DFT results

| formula | case | functional | remark | reactive adsorption energy from the gas (negative if exothermic) [eV] |
|---|---|---|---|---|
| Al(NMe2)3 adsorbed on Si(100)-(2×1), with one Cl on each dimer atom | coverage 0.85 per nm², reacted: AlC6H18N3Cl (with Cl from the surface, on Si) | HSE06-D3//r2SCAN+rVV10 | not checked against measurements; counts from the monomer, though the vapour can be largely dimers; other products may be lower | -0.96 |
| atomic F adsorbed on α-cristobalite SiO2(101) with 2.4 OSiMe3 and 2.4 OH per nm² | coverage 0.61 per nm², reacted: on 1 Si, CH3 came loose from the slab, and in the surface 1 Si-C bond opened | rev-vdW-DF2//r2SCAN+rVV10 | not checked against measurements; one of several forms of this termination; other products may be lower | -3.56 |